amorphous InGaZnO$_{4}$ (a-InGaZnO$_{4}$), In atom (neighbours O at 2.04, 2.06, 2.06 and 2.09 Å; nearest metal In at 2.97 Å; 2.52 Å from the defect) at an O vacancy (charge +2; the missing O was bonded to 2 In and 1 Ga; nearest metals Ga at 2.1 Å, In at 2.5 Å, In at 2.5 Å, Ga at 2.6 Å and Ga at 3.3 Å)
functional: LAK ΔSCF on r2SCAN geometries
remark: not checked against measurements; a learned potential made the glass; without the cell's charged background, about 0.2 eV higher per unit of positive charge
core-electron binding energy shift ΔCEBE of In 3d from the In mean in the defect-free film: 0.33 eV

amorphous InGaZnO_x (In/Ga/Zn molar ratio 2/1/1), In atom (with a share of the trapped electrons; neighbours O at 2.11, 2.18, 2.20, 2.26 and 2.26 Å; nearest metal In at 2.87 Å; 1.86 Å from the defect) at an O vacancy (charge 0; the missing O was bonded to 3 In; nearest metals In at 1.7 Å, In at 1.9 Å, In at 2.3 Å, In at 3.1 Å and Ga at 3.3 Å)
functional: LAK ΔSCF on r2SCAN geometries
remark: not checked against measurements; a learned potential made the glass
core-electron binding energy shift ΔCEBE of In 3d from the In mean in the defect-free film: -0.68 eV

amorphous InGaZnO_x (In/Ga/Zn molar ratio 5/1/6), In atom (with a share of the trapped electrons; neighbours O at 2.10, 2.16 and 2.23 Å; nearest metal Zn at 2.56 Å; 3.57 Å from the defect) at interstitial H (charge -1; as a hydroxyl; nearest metals In at 2.2 Å, Zn at 2.4 Å, Zn at 2.5 Å, In at 2.5 Å and In at 2.9 Å)
functional: LAK ΔSCF on r2SCAN geometries
remark: not checked against measurements; a learned potential made the glass; metals trap two of the electrons, and in HSE06 such forms are almost never as stable as charge +1; includes a lasting rearrangement of the glass; without the cell's charged background, about 0.2 eV higher per unit of positive charge
core-electron binding energy shift ΔCEBE of In 3d from the In mean in the defect-free film: -0.42 eV

amorphous InGaZnO_x (In/Ga/Zn molar ratio 2/2/1), In atom (with a share of the trapped electrons; neighbours O at 2.13, 2.22 and 2.32 Å; nearest metal In at 2.77 Å; 4.4 Å from the defect) at interstitial H (charge -1; as a hydroxyl; nearest metals In at 2.5 Å, In at 2.7 Å, Ga at 2.8 Å, In at 2.8 Å and In at 2.9 Å)
functional: HSE06 ΔSCF on r2SCAN geometries
remark: not checked against measurements; a learned potential made the glass; metals trap two of the electrons, and in HSE06 such forms are almost never as stable as charge +1; without the cell's charged background, about 0.2 eV higher per unit of positive charge
core-electron binding energy shift ΔCEBE of In 3d from the In mean in the defect-free film: -0.04 eV